Simulation summary

formula; symmetry; theory; volume [Å3/atom]
rubidium indium lutetium sulfide Rb2InLuS4; P2/m; optPBE-vdW; 26.5